| Compound | Symmetry | Case | Method | Result |
|---|---|---|---|---|
| Sr6Ni3O11 | Immm | - | r2SCAN | shear modulus 61 GPa; Young's modulus E 158 GPa |
| MgHg₃Te₄ | I4̄2m | (001) slab | r²SCAN+rVV10 | ionization energy 5.52 eV |
| Li15CuAl16O32 | P2 | - | HSE06 | calculated electronic band gap 3.96 eV |
| Cd3Al2Sn3As8 | P-42m | - | HSE06 | calculated electronic band gap 0.61 eV |